Calculated properties

| crystal | space group | system | theory | remark | result | experiment |
|---|---|---|---|---|---|---|
| adsorbate-free Mo (110) facet | - | C atom (bonded to 3 H and C; one of 4 alike) of intact adsorbed SiH3(NiPr2), adsorbed at an areal density of 0.89/nm² | RPBE ΔSCF on r²SCAN+rVV10 geometries | its lab check passed, but had no case like this; at best metastable, as a reacted form is lower | C 1s core-level binding energy (CLBE, Fermi-level reference, aligned to one measured peak) 285.01 eV | - |
| interstitial C near the interface of SiO2 on the polar faces of 4H-SiC | - | 3.3 Å into the amorphous SiO2 from interface 1, the Si face, (0001), of 4H-SiC against SiO2, bonded to 1 O + 1 Si at charge +2, bonded to 1 O + 2 Si at charge -2 | TASK | one site in one model; shallow levels aren't counted; includes a wider rearrangement of the stack | equilibrium charge state for E_F = E_VBM of 4H-SiC 1 e; stable defect charge in the n-type limit (E_F = E_CBM) of 4H-SiC -1 e | - |
| reaction SiH3OCH(CH2N(CH3)2)(CH3)* → dmap* + SiH3* on Ni/Si-terminated NiSi(010) (axes b < a < c) | - | dmap: 1-dimethylamino-2-propoxide | optB88-vdW//rev-vdW-DF2 | not checked against measurements; a pose with a barely broken bond is lower | Δ_rE for separately adsorbed species -0.83 eV | - |
| Ti-doped polar orthorhombic ZrO2 (Pca2₁) with Ti on 6.25% of cation sites | - | (111) film, biaxial strain ε = +1%, one quasi-random cation arrangement in a Zr30Ti2O64 cell | HSE06 on r²SCAN+rVV10 geometries | not checked against measurements | calculated band gap E_g (counting any defect levels) 4.70 eV | - |
| adlayer of EtCp on Al-terminated RuAl(100) | - | lateral cell area: 1.61 nm² | RPBE//rev-vdW-DF2 | not checked against measurements | E_f per adsorbate at 0.6 nm⁻² (average, referenced to CH4(g) and H2(g)) 7.63 eV; E_f per adsorbate at 1.2 nm⁻² (average, referenced to CH4(g) and H2(g)) 7.64 eV; E_f per adsorbate at 1.9 nm⁻² (average, referenced to CH4(g) and H2(g)) 7.69 eV; E_f per adsorbate at 2.5 nm⁻² (average, referenced to CH4(g) and H2(g)) 7.70 eV; E_f per adsorbate at 3.1 nm⁻² (average, referenced to CH4(g) and H2(g)) 8.07 eV; E_f per adsorbate at 4.3 nm⁻² (average, referenced to CH4(g) and H2(g)) 8.61 eV | - |
| Ru(0001) (clean surface) | - | ordered monolayer of the carboxylic acid C3H6O2 (R-COOH → RCOO* + ½ H2, R = ethyl) | r²SCAN+rVV10 on rev-vdW-DF2 geometries | not checked against measurements; a small difference, which magnifies errors | reaction energy per additional molecule as coverage goes from 3.97 to 4.54 nm⁻² (negative if favourable) -2.6 eV; reaction energy per additional molecule as coverage goes from 4.54 to 5.29 nm⁻² (negative if favourable) -1.5 eV | - |
| SiO2 (amorphous, Si:OH = 6:1, model formula Si36O75H6) | - | reaction Si-O + H2O → Si-OH + H-O of one molecule with one Si-O bond, single typical site: bond length 1.62 Å, Si under attack with 4 O neighbors, departing O with 2 Si neighbors and a bond angle of 131° | transition-state theory on r²SCAN+rVV10 | not checked against measurements; the glass is a bond-switching model; may be several orders of magnitude too high; no tunnelling or back reaction | decadic logarithm of the rate coefficient in s⁻¹ for a molecule in the site neighbouring the bond at 25 °C -11.2; log10(r/s⁻¹) for the per-bond rate r at 25 °C and an equilibrium gas pressure of 1 bar -15.1 | - |
| amorphous In-Ga-Zn oxide (In:Ga:Zn = 1:3:2) | - | O atom (neighbours Ga at 1.83 Å (which has 4 O), Ga at 1.89 Å (4 O), Zn at 2.01 Å (4 O)), defect-free, quenched sample 4 | r²SCAN ΔSCF | not checked against measurements; a learned potential made the glass | XPS chemical shift ΔE_b of the O 1s level relative to its mean in the defect-free film 0.15 eV | - |
| W (tungsten) | Im-3m | tensile loading in the [210] direction, uniaxial stress state | DFT (r2SCAN) | - | lateral strain normal to both the tensile axis and [001] at 1% elongation -0.3 %; lateral strain normal to both the tensile axis and [001] at 2.5% elongation -0.8 %; lateral strain normal to both the tensile axis and [001] at 5% elongation -1.5 %; lateral strain normal to both the tensile axis and [001] at 7.5% elongation -2.2 %; lateral strain normal to both the tensile axis and [001] at 10% elongation -3.0 %; lateral strain normal to both the tensile axis and [001] at 12.5% elongation -3.9 % | - |
| Ti–Ba pair (neutral atoms, isolated) | - | lowest electronic state found, head-on collision, vs. center-of-mass energy | scalar-relativistic LDA | not checked against measurements | distance of closest approach r_0 at E = 1000 eV 0.612 angstrom; distance of closest approach r_0 at E = 3000 eV 0.4324 angstrom | - |
| amorphous Al2O3 with 7.2 OH per nm² | - | reaction [CHO2]* + Mo(CO)6 → [CHO2]Mo(CO)5* + CO at a full inhibitor layer of HCOOH (bound by HCOOH + OH* → CHO2* + H2O; 4.5 per nm²), less one molecule per cell,, 1.11 nm² cell, gas at 10 Pa | transition-state theory on ωB97M-V//r²SCAN+rVV10 | not checked against measurements; an unconfirmed saddle; one patch of a glass that a learned potential made; the slab has a lower form; with estimated vibrations | lg(r_net / s⁻¹) per site, competing pathways excluded, T = 150 °C -8.7; lg(r_net / s⁻¹) per site, competing pathways excluded, T = 250 °C -7.1; lg(r_net / s⁻¹) per site, competing pathways excluded, T = 350 °C -5.9 | - |
| zincblende BN | - | zinc-for-boron substitution, in its lowest form at each charge | DFT (r2SCAN) | not checked against measurements | V_rel (q = 0) 9.5 Å3; dE_f/dε for biaxial strain in the (001) plane, tension positive, q = 0 -365 meV/%; minimum ∂E_form/∂ε over orientations, uniaxial tension along [110] with lateral relaxation, charge state 0 -184 meV/%; dE_f/dε for uniaxial stress ∥ [110] (ε > 0 in tension, q = 0, max. over orientations) -184 meV/% | - |
| amorphous SiO2 film surface with an areal OH density of 4.1/nm² | - | reaction WF6 → WF5* + F* at a full inhibitor layer of bis(dimethylamino)dimethylsilane (bound by SiMe2(NMe2)2 + H* → SiC4H12N* + C2H7N; 2.1 per nm²), slab cell with a surface area of 1.45 nm² | r²SCAN+rVV10 | an unconfirmed saddle; one patch of a glass that a learned potential made; the slab has a lower form | interatomic distance between the reacting tungsten and oxygen atoms at the transition state 1.96 angstrom; interatomic distance between the reacting fluorine and silicon atoms at the transition state 1.69 angstrom; interatomic distance between the reacting tungsten and fluorine atoms at the transition state 2.17 angstrom; interatomic distance between the reacting oxygen and silicon atoms at the transition state 2.34 angstrom | - |
| wurtzite beryllia | - | Ge on the Be site (Ge_Be), defect charge +2, conc. 1E20 cm-3, w/o free-carrier scattering, directional avg. | r²SCAN + T-matrix and Boltzmann transport | this method missed its lab check on dopants that give free carriers; the defect's scattering is probably a little low | κ_L (300 K, defect IFC perturbation only) 220 W/mK | - |
| gas-phase oxidative addition Rh(MeCp) + SiH2Cl2 → Rh(SiH2Cl)(MeCp)Cl | - | - | PBE0-D3(BJ)//ωB97X-D3(BJ) | the same calculation in ωB97M-V missed its lab check on transition metals' reaction enthalpies | 298 K reaction enthalpy -183.2 kJ/mol | - |
| H2O adsorbed on bare monoclinic HfO2(001) | - | coverage 0.95 per nm², reacted: split into OH (on Hf) and H (on O), 1 O-H bond opened | rev-vdW-DF2//r²SCAN+rVV10 | the surface is metastable, as it has a lower form; other products may be lower | reactive adsorption energy E_ads vs. gas-phase adsorbate (more negative = stronger binding) -2.19 eV | - |
| Bi (single atom) / free-standing pristine 1L GaSe | - | at the highest point of the minimum-energy path through the sheet | r²SCAN+rVV10 | - | d_⊥ from the sheet mid-plane 0.13 angstrom; Bader charge of Bi 0.17 e; Bi magnetic moment (Hirshfeld) 0.28 μB; spin moment of the whole cell (N↑ − N↓) 1 μB; closest Bi–Ga distance 2.73 angstrom; closest Bi–Se distance 2.80 angstrom | - |
| Ni2Si (dinickel silicide) | Pnma | (001) surface plane, outer planes as cut: Ni/Ni/Si/Ni at depths of 0.0/0.7/1.3/1.7 Å, axes: 5.0 × 3.7 × 7.0 Å | RPBE//rev-vdW-DF2 | not checked against measurements | workfunction 4.50 eV | Ni2Si (Pnma): work function = 4.9 eV |
| low-density non-crystalline InGaZnO4 (mass density 4.75 g/cm³) | - | O atom (neighbours Zn at 1.97 Å (which has 5 O), Zn at 2.02 Å (4 O), In at 2.15 Å (5 O), In at 2.23 Å (6 O)), quenched structure 2, no defects, broadening of 1 eV, energy axis shifted so the ZnO peak matches experiment | r²SCAN with a full core hole | such values missed their lab check; a learned potential made the glass | oxygen K-edge photoabsorption onset (defined by σ reaching 0.25 Mb) 531.40 eV; O K-edge XAS centroid (528–548 eV) 538.45 eV; X-ray absorption peak energy E_p (O K edge, 1st of 2 peaks) 533.9 eV; energy of the 2nd of 2 maxima in the oxygen K-edge X-ray absorption spectrum 537.9 eV | - |
| reaction Sc(acac)3* → Sc(acac)2* + acac* on Al/Sc-terminated Al3Sc(111) | - | acac: acetylacetonate | harmonic transition-state theory on RPBE//rev-vdW-DF2 | DFT didn't follow the whole path; the reactant is unbound in this method, so this means little | log10(k_f/s⁻¹) at 200 °C 10.4; log10(k_f/s⁻¹) at 300 °C 10.9; log10(k_f/s⁻¹) at 400 °C 11.2 | - |
| OH⁻ formation from gaseous CF3COOH by electron-induced ion-pair dissociation, leaving CF3CO⁺ | - | parent molecule: trifluoroacetic acid | PBE0-D3(BJ)//ωB97X-D3(BJ) | not checked against measurements | 0 K thermochemical threshold energy 11.77 eV | - |
| prereaction complex for CH3CH2SH(g) + Si(O)(OSiH3)3(g) → CH3CHSH(g) + Si(OH)(OSiH3)3(g) | - | doublet; second reactant: a molecular model of a non-bridging oxygen, which is an Si-O radical; surface modeled: silica | ωB97X-D3(BJ) | - | C-H bond length (bond that breaks during the reaction) 1.10 angstrom; Mayer bond order (MBO) of the C–H bond cleaved during the reaction 0.94; O–H distance (bond formed in the reaction) 2.52 angstrom; Mayer bond order of the O–H bond formed in the reaction 0.00 | - |
| gas-phase reaction GaBr3(NCMe) → GaBr3 + MeCN | - | NCMe: acetonitrile | a collision-limit estimate on CCSD(T)//PBE0-D3(BJ) | not checked against measurements | log10 of an upper bound on the high-pressure rate constant in s⁻¹ at 200 °C 8.6; log10 of an upper bound on the high-pressure rate constant in s⁻¹ at 300 °C 10.2; log10 of an upper bound on the high-pressure rate constant in s⁻¹ at 400 °C 11.3 | - |
| polar orthorhombic (Pca21) ZrO2 with Y on 3.12% of the cation sites and Ta on 3.12% of the cation sites | - | stress-free, one quasi-random Zr30YTaO64 cell, single domain, axis 1 the long one and 3 along the polarization as counted from fluorite | r²SCAN+rVV10 | not checked against measurements | C11 369 GPa; C22 385 GPa; C33 370 GPa; C23 125 GPa; C13 108 GPa; C12 144 GPa | - |